When the H_i defect in amorphous In-Ga-Sn-Zn oxide (In:Ga:Sn:Zn = 2:1:1:2) is calculated with HISS (remark: a learned potential made the glass; leaves out levels buried in the valence band), the site-to-site standard deviation of the filled Kohn-Sham H level, q = -1 is 0.20 eV.
When an extra Ir atom in amorphous AlN (charge +1, Fermi level at mid-gap, mean over cells' lowest sites) is calculated with r²SCAN+rVV10 on r²SCAN geometries (remark: not checked against measurements; a learned potential made the glass; the glass settled further in some cells), the solution energy referenced to bulk Ir is 2.85 eV and the solution energy (atomic Ir reference) is -4.72 eV.
We ran LAK on r²SCAN geometries on an O atom (bonded to 3 Ga; 2.89 Å from the defect) at an O vacancy (charge 0; the missing O was bonded to 1 In and 2 Ga; nearest metals Ga at 1.4 Å, Ga at 1.5 Å, In at 3.3 Å, In at 3.4 Å and Ga at 3.5 Å) in a-InGaZnO (In:Ga:Zn = 1:2:1) (remark: such values missed their lab check; a learned potential made the glass; includes a lasting rearrangement of the glass) and found that its ¹⁷O quadrupolar coupling constant C_Q is 5.91 MHz.
When the encounter complex for gas-phase conversion of NiCl2 and Zn(C2H5)2 into Ni(C2H5)Cl and Zn(C2H5)Cl by ligand exchange (total spin 1) is calculated with PBE0-D3(BJ)//ωB97X-D3(BJ) (remark: not checked against measurements), the ΔH(298 K) relative to separated reactants is -32.0 kJ mol⁻¹.
We ran HSE06 hybrid DFT on substitutional Ga on an As site near the Al2O3/GaAs(001) interface with As-terminated GaAs (9.4 Å into the GaAs from interface 2, the lower As-terminated (001) face of GaAs against Al2O3, at a site bonded to 4 Ga) (remark: one site in one model; one charge is only metastable; not converged with the cell's size; this method missed its lab check) and found that its +2/+1 CTL relative to the GaAs VBM is -0.24 eV, its (+2/+1) charge transition level below the CBM of GaAs is 1.49 eV, its thermodynamic transition level ε(+2/+1) relative to the valence band maximum of amorphous Al2O3 is 3.47 eV, its trap level (+2/+1) below EC of a-Al2O3 is 1.97 eV, its +1/0 CTL relative to the GaAs VBM is -0.02 eV and its (+1/0) charge transition level below the CBM of GaAs is 1.27 eV.
We ran RPBE ΔSCF on r²SCAN+rVV10 geometries on an N atom (in H3N2; bonded to 2 H and N, and to W of the surface) of the adsorbed product of the step N2H4 → NHNH2* + H* (N2H4 dissociates at a bond to H) on clean W(110) surface (coverage 0.88 × 10¹⁴ cm⁻²) (remark: not checked against measurements; the product may have lower forms) and found that its EB(N 1s) + Φ(adsorbate-free surface) − EB(N 1s, N bonded to 2 H and N in N2H4 gas) is -0.63 eV.
When the band of the O-H stretch of hydrogen-bonded OH bonded to Si (one mode per cell) at the reacting site before the step O-H* + O-Ru(C5H5)* → (O)2Ru* + CpH (earlier: RuCp2 binds at O-H and loses Cp as CpH) on amorphous SiO2 surface carrying 4.1 × 10¹⁴ OH/cm² (cell area 1.5 nm²) is calculated with rev-vdW-DF2 (remark: one small patch, and a learned potential made the glass), the mean length of the bonds involved in the stretch is 0.988 Å.
When C on O's site next to Si on Hf's site in HfZrO4 (Pc) (polar orthorhombic phase, Hf and Zr in alternate (001) planes, charge -1, spin 1/2, on the O site with 2 Hf and 2 Zr at a mean 2.19 Å, about C1 symmetry, nucleus: Hf with 6 O at 2.04 to 2.36 Å and 1 C at 2.35 Å, 2.35 Å from the atom with the most spin) is calculated with r²SCAN on HSE06 geometries (remark: this charge is never the stable one), the site spin magnetisation (Voronoi-cell integration) is 0.038 electrons.
We ran r²SCAN+rVV10//rev-vdW-DF2 on the reaction MoCp(CO)2(NO)* → Mo(cyclo[CCHCHCHCH])(CO)2(NO)* + H* on Mo(110) precovered with 9.1 NH per nm² (surface cell area 1.75 nm²) (remark: the same calculation in rev-vdW-DF2 missed its lab check on clean surfaces' barriers; the layer has a lower arrangement that the search missed; the barrier may be too high, as the path starts above the reactants' lowest state) and found that its transition-state energy relative to the adsorbed reactant is 2.29 eV, its transition-state energy referenced to the vapour-phase reactant is -3.64 eV and its change in apparent activation energy relative to the clean surface, both measured from the gas phase is 1.07 eV.
We ran r²SCAN+rVV10 on HfO2 (orthorhombic, Pca21, polar) with 3.12% of the anions replaced by S (no applied stress, Hf32O62S2 model cell, single-domain crystal, axis convention: 1 the longest axis, 3 parallel to P on the fluorite-referenced branch) (remark: not checked against measurements) and found that its piezoelectric coefficient e33 is -1.53 C/m2, its piezoelectric coefficient e31 is -1.38 C/m2, its piezoelectric coefficient e32 is -1.49 C/m2, its piezoelectric coefficient e15 is -0.20 C/m2 and its piezoelectric coefficient e24 is 0.66 C/m2.
When C on the O site in A-type lanthanum sesquioxide (spin magnetic moments of 0 and 1 μB in charge states +6 and +5, respectively, metastable in charge state +6) is calculated with DD-r²SCAN (remark: one charge is never the lowest (negative U); an unsure charge correction; the host also self-traps holes; such values missed their lab check), the vertical transition energy for radiative hole capture, initial charge state +5 is 0.89 eV and the optical ionization energy (vertical) for hole detrapping from charge +6 is 4.87 eV.
We ran transition-state theory on rev-vdW-DF2//r²SCAN+rVV10 on the etch step (*N)2SiF2 + PF3(g) → (*N)SiF3 + *N(PF2) (PF3 breaking the Si-N back bond; once the site has reacted with 1 HF; the site also has a dative bond to *NH2) on β-Si3N4(0001) with NH2 and NH coverages of 6.0 and 6.0 nm⁻² (1.50 nm² surface cell) (remark: r2SCAN+rVV10 missed its lab check on barriers; other bonds change too) and found that its base-10 logarithm of the reaction rate in s⁻¹ per unoccupied site, starting from the gaseous reactant at 1 Torr and 25 °C is -30.7, its base-10 logarithm of the reaction rate in s⁻¹ per unoccupied site, starting from the gaseous reactant at 1 Torr and 250 °C is -17.3, its base-10 logarithm of the reaction rate in s⁻¹ per unoccupied site, starting from the gaseous reactant at 1 Torr and 600 °C is -9.9, its log10 k (k in s⁻¹, reaction from the adsorbed state, 25 °C) is -25.9, its log10 k (k in s⁻¹, reaction from the adsorbed state, 250 °C) is -10.1 and its log10 k (k in s⁻¹, reaction from the adsorbed state, 600 °C) is -1.6.